DFT results

1. Ru in place of one Ta atom 0.8 Å below the Si-terminated TaSi2(10-12) surface: BEEF-vdW on rescaled rev-vdW-DF2 geometries (remark: the same calculation in rev-vdW-DF2 missed its lab check on pure metals) substitution energy (Ru taken from solid Ru, Ta returned to solid Ta) -0.31 eV, segregation energy (from the like site 4.2 Å deep, negative if this site is favored) -0.96 eV
2. phosphosilicate glass (P/Si molar ratio 0.125, simulated as Si<sub>32</sub>P<sub>4</sub>O<sub>74</sub>), one NH3 molecule: PBE0-D3(BJ) on r2SCAN+rVV10 geometries (remark: not checked against measurements; the glass is a bond-switching model) solution energy at the lowest site (from the free gas, negative if bound, median over 5 cells) -0.73 eV
3. gas-phase dissociation GaMe2I → GaMe2 + I: PBE0-D3(BJ)//ωB97X-D3(BJ) (remark: not checked against measurements) bond dissociation energy at 0 K 3.44 eV
4. EtSH adsorbed on amorphous Si3N4 with 4.3 NH2 and 4.3 NH per nm², adsorbed as the whole molecule, 0.86 per square nanometre: RPA@PBEsol//r2SCAN+rVV10 (remark: not checked against measurements; one small patch, and a learned potential made the glass; the surface is metastable, as it has a lower form) adsorption energy (negative if bound) -0.45 eV
5. clean Mo(110), O atom (bonded to C, and to 2 Mo of the surface; one of 2 alike) of intact adsorbed W(CO)6, areal coverage of 0.89 per square nanometer: r2SCAN ΔSCF on r2SCAN+rVV10 geometries (remark: its lab check passed, but had no case like this; partly dissociated, with a bond stretched by over 18%) core-level O 1s binding energy (from the Fermi level, calibrated to one measured line) 531.13 eV
6. [In(C<sub>4</sub>H<sub>4</sub>NO<sub>2</sub>)(H<sub>2</sub>O)<sub>5</sub>]²⁺(aq), octahedral, singlet, ligand bound by 1 amide N; ligand, in any protonation state: succinimidate: ωB97M-V/SMD//B3LYP-D4 with 12 explicit outer waters total intrinsic atomic orbital charge on the outer waters 0.64 e
7. zinc-blende AlP, molybdenum incorporated on the aluminum sublattice, charge state +1, 2 unpaired electrons: PBEsol (partly with r2SCAN force constants) + T-matrix (remark: not checked against measurements; the defect's scattering is probably a little low; a weak resonance can come from the cell's size; leaves out scattering by the defect's spin or reorientation) resonant phonon-scattering frequency 2.5 THz
8. SiC (F-43m, No. 216), C knock-on, 27.1 eV PKA bonded to 4 Si, 184-atom supercell, 0 K, recoil along [0.75 0.4 1], 54° from the direction to a bonded neighbor, impact parameter 1.0 Å relative to the C atom 2.9 Å ahead, single trajectory: r2SCAN meta-GGA (remark: not checked against measurements) potential energy over the perfect crystal's (at the trajectory's highest frame) 23.04 eV
9. gaseous InMeI2, name: diiodo(methyl)indium: CCSD(T)//ωB97X-D3(BJ) (remark: not checked against measurements; probably a little low, as the bonds to iodine come out too short) vertical electron affinity 0.37 eV, anion vertical detachment energy 2.52 eV
10. HfO<sub>2</sub> (Pca2<sub>1</sub>, No. 29), complex of fluorine incorporated on the oxygen sublattice and hydrogen in an interstitial position, defect charge 0, O site with CN = 3, C1 point symmetry: HSE06 at r2SCAN's lattice bond length H-Hf (the shortest at the defect) 1.960 Å, bond length F-H (at the defect) 2.041 Å
11. α-cristobalite SiO2(101) with 4.9 single silanols per nm², reaction O-BCl2* + H2O → O-BCl(OH)* + HCl (co-reactant's ligand exchange; following O-H* + BCl3 → O-BCl2* + HCl; the grafted B is bonded to one O of the surface), 1.63 nm² cell: transition-state theory on ωB97M-V//r2SCAN+rVV10 (remark: r2SCAN+rVV10 missed its lab check on barriers) log10 of the rate of crossing the barrier in s⁻¹ (from the gas at 1 Torr, per free site, 200 °C) 4.3, log10 of the rate of crossing the barrier in s⁻¹ (from the gas at 1 Torr, per free site, 300 °C) 3.6, log10 of the rate of crossing the barrier in s⁻¹ (from the gas at 1 Torr, per free site, 400 °C) 3.1, log10 of the rate constant of crossing the barrier in s⁻¹ (from the adsorbed state, 100 °C) 6.0, log10 of the rate constant of crossing the barrier in s⁻¹ (from the adsorbed state, 200 °C) 7.3, log10 of the rate constant of crossing the barrier in s⁻¹ (from the adsorbed state, 300 °C) 8.2
12. gas-phase reaction Nb((CH3)3CN)(N(CH3)2)3 → Nb((CH3)3CN)(CH3NCH2)(N(CH3)2) + HN(CH3)2: transition-state theory on r2SCAN-D4//PBE0-D3(BJ) with Lindemann falloff (remark: the same calculation in ωB97M-V missed its lab check on main-group rates; the saddle lies below the separated products) log10 of an upper bound on the rate constant in s⁻¹ (300 °C, in 100 Pa of N2) -2.1